Formula & Space group & Theory & Remark & Energy of mixing ΔE_mix (reference states: Ag2Cu3Al2 and Ni2Cu3Al2, both in space group C2/m) [meV/atom] \\
\hline
monoclinic NiAgCu3Al2 & Cm, No. 8 & r²SCAN+rVV10 & doubtful: the cell and its end members may not have kept one structure & 19.74 \\